First-principles data

When a C dangling bond with three Si neighbors and an added H atom near the polar 4H-SiC/SiO2 interface in model 2 (distance from interface 2 0.9 Å, within 4H-SiC, (000-1) C-face in contact with SiO2) is calculated with r2SCAN (remark: one site in one model; shallow levels aren't counted; a lower structure may be missing), the stable charge across the gap of 4H-SiC is 0.00 e.